r2SCAN+rVV10 on rescaled rev-vdW-DF2 geometries run on subsurface interstitial H under the Al-terminated Al3Ta(110) surface, the most weakly bound atom of an adsorbed layer of 10.0 H atoms/nm² (7 per cell), with the others left on the surface, most stable site up to 2.15 Å deep (remark: the same calculation in rev-vdW-DF2 missed its lab check on pure metals) finished: ΔE relative to on-surface H = 0.76 eV
r2SCAN+rVV10 on rescaled rev-vdW-DF2 geometries run on interstitial hydrogen just below the iridium (111) surface, 9 H adatoms per cell (15.5 nm⁻²), the most weakly bound one moved to its preferred site between 2.15 and 4.3 Å deep while the rest remain adsorbed (remark: the same calculation in rev-vdW-DF2 missed its lab check on pure metals) finished: ΔE relative to on-surface H = 1.39 eV
rev-vdW-DF2 run on interstitial H in the subsurface of Al/Rh-terminated RhAl(110), 10.6 H/nm² adlayer (8 per cell), weakest-bound atom placed in its most stable position at most 2.15 Å beneath the surface, all others adsorbed (remark: this method missed its lab check on pure metals) finished: ΔE relative to on-surface H = 1.06 eV